Formula  System  Theory  Remark  Result
reaction Ir(EtCp)(cod)* + O* → Ir(EtCp)* + cyclo[CH(O)CH2CH2CHCHCH2CH2CH]* on Ir(100)  cod: 1,5-cyclooctadiene  harmonic transition-state theory on r2SCAN+rVV10//rev-vdW-DF2  the same calculation in rev-vdW-DF2 missed its lab check on barriers; the path may rise further; only an estimate, as no saddle converged  log10 of the forward rate constant in s⁻¹ (200 °C, per site at unit coverages) 4.5; log10 of the forward rate constant in s⁻¹ (300 °C, per site at unit coverages) 5.8; log10 of the forward rate constant in s⁻¹ (400 °C, per site at unit coverages) 6.8; log10 of the backward rate constant in s⁻¹ (300 °C, per site at unit coverages) -23.6
reaction MoO2(acac)2* → MoO2(acac)* + acac* on Mo(321) precovered with 5.4 CH3 per nm²  1.67 nm² cell, acac: acetylacetonate  harmonic transition-state theory on r2SCAN+rVV10//rev-vdW-DF2  the same calculation in rev-vdW-DF2 missed its lab check on clean surfaces' barriers; the layer rearranges into a higher form than its reference, and a lower one may exist; the barrier may be far too high, as the path may not begin at the reactant's lowest pose; the search may have missed a lower arrangement of the layer; DFT didn't follow the whole path; may be too fast, as any rise to the separated fragments isn't counted  log10 of the forward rate constant in s⁻¹ (200 °C) -2.8; log10 of the forward rate constant in s⁻¹ (300 °C) 0.0; log10 of the forward rate constant in s⁻¹ (400 °C) 2.0
O atom transfer from adsorbed cyclo[C(CH$_{2}$CH$_{3}$)CH(O)CHCHCH] to the Rh(100) surface to leave adsorbed EtCp  -  harmonic transition-state theory on RPBE//rev-vdW-DF2  -  log10 of the forward rate constant in s⁻¹ (200 °C) 6.3; log10 of the forward rate constant in s⁻¹ (300 °C) 7.6; log10 of the forward rate constant in s⁻¹ (400 °C) 8.5; log10 of the backward rate constant in s⁻¹ (300 °C, per site at unit coverages) -1.7
reaction Al(CH3)2(Cp)* → Al(CH3)2* + (Cp)* on Al-terminated NiAl(100)  -  harmonic transition-state theory on r2SCAN+rVV10//rev-vdW-DF2  the same calculation in rev-vdW-DF2 missed its lab check on barriers; an adsorbate's ring lies on the surface, and has nearly left its metal; no saddle was found on the path  log10 of the forward rate constant in s⁻¹ (200 °C) 13.0; log10 of the forward rate constant in s⁻¹ (300 °C) 13.1; log10 of the forward rate constant in s⁻¹ (400 °C) 13.1
CH$_{2}$NH$_{2}$(a) → CH$_{2}$NH(a) + H(a) on Ti$_{5}$Si$_{3}$(0001)-Si/Ti  -  harmonic transition-state theory on optB88-vdW//rev-vdW-DF2  the same calculation in rev-vdW-DF2 missed its lab check on barriers; the program warned about an electronic state  log10 of the forward rate constant in s⁻¹ (200 °C) 1.7; log10 of the forward rate constant in s⁻¹ (300 °C) 3.8; log10 of the forward rate constant in s⁻¹ (400 °C) 5.2; log10 of the backward rate constant in s⁻¹ (300 °C, per site at unit coverages) -5.5
reaction Zr(MeCp)* + H* → Zr* + MeCpH* on Si-terminated ZrSi2(021) (axes c < a < b)  MeCpH: 1-methylcyclopentadiene  harmonic transition-state theory on r2SCAN+rVV10//rev-vdW-DF2  the same calculation in rev-vdW-DF2 missed its lab check on barriers; the path's real top is probably higher; only an estimate, as no saddle converged  log10 of the forward rate constant in s⁻¹ (200 °C, per site at unit coverages) -21.7; log10 of the forward rate constant in s⁻¹ (300 °C, per site at unit coverages) -15.4; log10 of the forward rate constant in s⁻¹ (400 °C, per site at unit coverages) -11.0; log10 of the backward rate constant in s⁻¹ (300 °C, per site at unit coverages) 4.3
reaction Co(EtCp)2* → Co(EtCp)* + (EtCp)* on Co(0001)  -  harmonic transition-state theory on r2SCAN+rVV10//rev-vdW-DF2  the same calculation in rev-vdW-DF2 missed its lab check on barriers; its magnetic state may differ from rev-vdW-DF2's; the path may rise further; only an estimate, as no saddle converged  log10 of the forward rate constant in s⁻¹ (200 °C) -1.2; log10 of the forward rate constant in s⁻¹ (300 °C) 1.2; log10 of the forward rate constant in s⁻¹ (400 °C) 2.9; log10 of the backward rate constant in s⁻¹ (300 °C, per site at unit coverages) -12.3; log10 of the reaction probability per collision from the gas (300 °C) -2.3
acac* → CH$_{3}$C(O)CC(CH$_{3}$)O* + H* step on the Co/Si-terminated (110) facet of CoSi$_{2}$  acac: acetylacetonate  harmonic transition-state theory on r2SCAN+rVV10//rev-vdW-DF2  the same calculation in rev-vdW-DF2 missed its lab check on barriers  log10 of the forward rate constant in s⁻¹ (200 °C) 7.5; log10 of the forward rate constant in s⁻¹ (300 °C) 8.6; log10 of the forward rate constant in s⁻¹ (400 °C) 9.4
CCCHC(C)O* dissociating to CHCC* + CCO* on Al/Cu-terminated η2 CuAl(001) in the b < c < a axis convention  -  harmonic transition-state theory on optB88-vdW//rev-vdW-DF2  the same calculation in rev-vdW-DF2 missed its lab check on barriers; the surface itself rearranges; a much lower path may exist  log10 of the forward rate constant in s⁻¹ (200 °C) -1.4; log10 of the forward rate constant in s⁻¹ (300 °C) 1.4; log10 of the forward rate constant in s⁻¹ (400 °C) 3.3
the reaction Ni(iPr-dad)2* → Ni(CH3CH(CH3)NCHCHNC(CH3)CH3)(iPr-dad)* + H* on Ni/Si-terminated NiSi(111) precovered with 2.6 Si per nm²  1.54 nm² cell, iPr-dad: 1,4-diisopropyl-1,4-diazabutadiene  harmonic transition-state theory on r2SCAN+rVV10//rev-vdW-DF2  the same calculation in rev-vdW-DF2 missed its lab check on clean surfaces' barriers; DFT didn't follow the whole path; may be too fast, as any rise to the separated fragments isn't counted  log10 of the forward rate constant in s⁻¹ (200 °C) 8.6; log10 of the forward rate constant in s⁻¹ (300 °C) 9.4; log10 of the forward rate constant in s⁻¹ (400 °C) 9.9; log10 of the reaction probability per collision from the gas (300 °C) 0.0
the reaction HfCp(NH)Cl3* + H* → HfCp(NH)Cl2* + HCl* on Hf/N-terminated HfN(100)  -  harmonic transition-state theory on optB88-vdW//rev-vdW-DF2  the same calculation in rev-vdW-DF2 missed its lab check on barriers; only an estimate, as no saddle converged; a reactant or product has no intact minimum  log10 of the forward rate constant in s⁻¹ (200 °C, per site at unit coverages) -24.4; log10 of the forward rate constant in s⁻¹ (300 °C, per site at unit coverages) -17.7; log10 of the forward rate constant in s⁻¹ (400 °C, per site at unit coverages) -13.0
I loss from adsorbed ScI$_{3}$ to give ScI$_{2}$* and I* on the Al/Sc termination of Al$_{3}$Sc(111) after preadsorption of 10.3 H atoms nm⁻²  1.16 nm² of surface per periodic cell  harmonic transition-state theory on r2SCAN+rVV10//rev-vdW-DF2  the same calculation in rev-vdW-DF2 missed its lab check on clean surfaces' barriers; the barrier may be too high, as the path starts above the reactants' lowest state; the saddle has no imaginary mode on a rigid slab; may be too fast, as any rise to the separated fragments isn't counted  log10 of the forward rate constant in s⁻¹ (200 °C) 2.6; log10 of the forward rate constant in s⁻¹ (300 °C) 4.3; log10 of the forward rate constant in s⁻¹ (400 °C) 5.5; log10 of the reaction probability per collision from the gas (300 °C, if the layer doesn't block it) 0.0
the reaction CH3CH(CH)O* → CH3CHCH* + O* on Si/Ti-terminated C54-TiSi2(131) (axes a < b < c)  -  harmonic transition-state theory on optB88-vdW//rev-vdW-DF2  the same calculation in rev-vdW-DF2 missed its lab check on barriers  log10 of the forward rate constant in s⁻¹ (200 °C) 6.8; log10 of the forward rate constant in s⁻¹ (300 °C) 7.9; log10 of the forward rate constant in s⁻¹ (400 °C) 8.8; log10 of the backward rate constant in s⁻¹ (300 °C, per site at unit coverages) -4.6
TaF$_{5}$* → TaF$_{4}$* + F* on Al$_{3}$Ta(110), Al-terminated, 2.9 C$_{2}$H$_{5}$ nm⁻² precoverage  1.4 nm² of surface per periodic cell  harmonic transition-state theory on r2SCAN+rVV10//rev-vdW-DF2  the same calculation in rev-vdW-DF2 missed its lab check on clean surfaces' barriers  log10 of the forward rate constant in s⁻¹ (200 °C) 11.7; log10 of the forward rate constant in s⁻¹ (300 °C) 11.9; log10 of the forward rate constant in s⁻¹ (400 °C) 12.0; log10 of the backward rate constant in s⁻¹ (300 °C, per site at unit coverages) 10.9; log10 of the reaction probability per collision from the gas (300 °C, if the layer doesn't block it) 0.0
TiCl$_{4}$* → TiCl$_{3}$* + Cl* on Al$_{3}$Ti(110), Al-terminated, 7.1 CH$_{3}$ nm⁻² precoverage  1.4 nm² of surface per periodic cell  harmonic transition-state theory on RPBE//rev-vdW-DF2  the layer has a lower arrangement that the search missed; the surface itself rearranges; the layer rearranges into a higher form than its reference, and a lower one may exist; the search may have missed a lower arrangement of the layer; the layer is metastable; getting through the layer probably has a higher barrier; only an estimate, as no saddle converged; may be too fast, as any rise to the separated fragments isn't counted; the reactant is unbound in this method, so this means little  log10 of the forward rate constant in s⁻¹ (200 °C) -15.7; log10 of the forward rate constant in s⁻¹ (300 °C) -11.1; log10 of the forward rate constant in s⁻¹ (400 °C) -7.9
dissociation of adsorbed Al(C$_{2}$H$_{5}$)$_{3}$ into adsorbed Al(C$_{2}$H$_{5}$)$_{2}$ and C$_{2}$H$_{5}$ on Al-terminated θ-CuAl$_{2}$(001) with 6.2 preadsorbed C$_{2}$H$_{5}$ per nm²  1.46 nm² of surface per periodic cell  harmonic transition-state theory on optB88-vdW//rev-vdW-DF2  the same calculation in rev-vdW-DF2 missed its lab check on clean surfaces' barriers; the surface itself rearranges; the layer has a lower arrangement that the search missed; the layer rearranges into a higher form than its reference, and a lower one may exist; may be too fast, as any rise to the separated fragments isn't counted  log10 of the forward rate constant in s⁻¹ (200 °C) -17.8; log10 of the forward rate constant in s⁻¹ (300 °C) -13.2; log10 of the forward rate constant in s⁻¹ (400 °C) -10.0
dissociation of adsorbed PF$_{3}$ into adsorbed PF$_{2}$ and F on Mo/Si-terminated tetragonal MoSi$_{2}$(110)  -  harmonic transition-state theory on RPBE//rev-vdW-DF2  -  log10 of the forward rate constant in s⁻¹ (200 °C) 3.5; log10 of the forward rate constant in s⁻¹ (300 °C) 5.0; log10 of the forward rate constant in s⁻¹ (400 °C) 6.2; log10 of the backward rate constant in s⁻¹ (300 °C, per site at unit coverages) 7.6; log10 of the reaction probability per collision from the gas (300 °C) -2.0
reaction NiCp(NO)* → Ni(Cp)* + NO* on Si-terminated NiSi2(111) precovered with 7.8 H per nm²  1.15 nm² of surface per periodic cell  harmonic transition-state theory on rev-vdW-DF2  this method missed its lab check on clean surfaces' barriers; the layer rearranges into a higher form than its reference, and a lower one may exist; may be too fast, as any rise to the separated fragments isn't counted  log10 of the forward rate constant in s⁻¹ (200 °C) 6.5; log10 of the forward rate constant in s⁻¹ (300 °C) 7.6; log10 of the forward rate constant in s⁻¹ (400 °C) 8.4; log10 of the reaction probability per collision from the gas (300 °C, if the layer doesn't block it) -5.5
Al(CH$_{3}$)F$_{2}$(ads) → Al(CH$_{3}$)F(ads) + F(ads) on Al-terminated D023-ZrAl$_{3}$(110)  -  harmonic transition-state theory on r2SCAN+rVV10//rev-vdW-DF2  the same calculation in rev-vdW-DF2 missed its lab check on barriers  log10 of the forward rate constant in s⁻¹ (200 °C) 7.6; log10 of the forward rate constant in s⁻¹ (300 °C) 8.7; log10 of the forward rate constant in s⁻¹ (400 °C) 9.4; log10 of the backward rate constant in s⁻¹ (300 °C, per site at unit coverages) 10.5; log10 of the reaction probability per collision from the gas (300 °C) 0.0
reaction Al(CH$_{3}$)$_{2}$Cl* → Al(CH$_{3}$)Cl* + CH$_{3}$* on Al/Rh-terminated RhAl(110) precovered with 5.9 Cl per nm²  1.01 nm² of surface per periodic cell  harmonic transition-state theory on r2SCAN+rVV10//rev-vdW-DF2  the same calculation in rev-vdW-DF2 missed its lab check on clean surfaces' barriers; the layer rearranges into a higher form than its reference, and a lower one may exist; an adsorbed state may be short-lived; the barrier may be too high, as the path starts above the reactants' lowest state; may be too fast, as any rise to the separated fragments isn't counted  log10 of the forward rate constant in s⁻¹ (200 °C) 7.5; log10 of the forward rate constant in s⁻¹ (300 °C) 8.6; log10 of the forward rate constant in s⁻¹ (400 °C) 9.3
the reaction HCOOH* → COOH* + H* on Ru(10-15) precovered with 1.2 dmbd per nm²  1.69 nm² cell, dmbd: 2,3-dimethylbutadiene  harmonic transition-state theory on r2SCAN+rVV10//rev-vdW-DF2  the same calculation in rev-vdW-DF2 missed its lab check on clean surfaces' barriers; an adsorbed state may be short-lived  log10 of the forward rate constant in s⁻¹ (200 °C) 7.6; log10 of the forward rate constant in s⁻¹ (300 °C) 8.5; log10 of the forward rate constant in s⁻¹ (400 °C) 9.2
dissociation of adsorbed CO$_{2}$ into CO* and O* on Al-terminated Ni$_{2}$Al$_{3}$(10$\bar{1}$1)  -  harmonic transition-state theory on RPBE//rev-vdW-DF2  -  log10 of the forward rate constant in s⁻¹ (200 °C) 5.2; log10 of the forward rate constant in s⁻¹ (300 °C) 6.6; log10 of the forward rate constant in s⁻¹ (400 °C) 7.6; log10 of the backward rate constant in s⁻¹ (300 °C, per site at unit coverages) 0.7; log10 of the reaction probability per collision from the gas (300 °C) -0.2
surface reaction SiH$_{3}$N(CH$_{3}$)$_{2}$* → SiH$_{2}$N(CH$_{3}$)$_{2}$* + H* over IrSi(011), Si-terminated, axes b < a < c, with a preadsorbed F density of 5.1 per nm²  1.57 nm² of surface per periodic cell  harmonic transition-state theory on r2SCAN+rVV10//rev-vdW-DF2  the same calculation in rev-vdW-DF2 missed its lab check on clean surfaces' barriers; it may split as it lands; only an estimate, as no saddle converged; may be too fast, as any rise to the separated fragments isn't counted  log10 of the forward rate constant in s⁻¹ (200 °C) 11.2; log10 of the forward rate constant in s⁻¹ (300 °C) 11.4; log10 of the forward rate constant in s⁻¹ (400 °C) 11.6
Ir(C$_{2}$H$_{4}$)* → Ir* + C$_{2}$H$_{4}$* on the Al/Ir-terminated IrAl(110) surface with 5.9 AlCl nm⁻² preadsorbed  1.02 nm² of surface per periodic cell  harmonic transition-state theory on r2SCAN+rVV10//rev-vdW-DF2  the same calculation in rev-vdW-DF2 missed its lab check on clean surfaces' barriers; the layer rearranges into a higher form than its reference, and a lower one may exist; only an estimate, as no saddle converged  log10 of the forward rate constant in s⁻¹ (200 °C) -9.4; log10 of the forward rate constant in s⁻¹ (300 °C) -5.6; log10 of the forward rate constant in s⁻¹ (400 °C) -3.0